Q: What does transition-state theory on r²SCAN+rVV10 give for the reaction La-O-H* + AlMe3 → La-O-AlMe2* + CH4 (next cycle's ligand exchange; following O-H* + LaCp3 → O-La(C5H5)2* + CpH and then O-La(C5H5)2* + H2O → O-La(C5H5)(OH)* + CpH and then O-La(C5H5)(OH)* + H2O → O-La(OH)2* + CpH; the grafted La is bonded to two O and two OH of the surface) on α-cristobalite SiO2(101) with a single-silanol density of 4.9 nm⁻² (1.63 nm² cell) (remark: this method missed its lab check on barriers; the starting surface has a lower form)?
A: The log10 of the rate constant of crossing the barrier in s⁻¹ (from the adsorbed state, 100 °C) is -1.0, the log10 of the rate constant of crossing the barrier in s⁻¹ (from the adsorbed state, 200 °C) is 2.1, the log10 of the rate constant of crossing the barrier in s⁻¹ (from the adsorbed state, 300 °C) is 4.1 and the log10 of the rate constant of crossing the barrier in s⁻¹ (from the adsorbed state, 400 °C) is 5.6.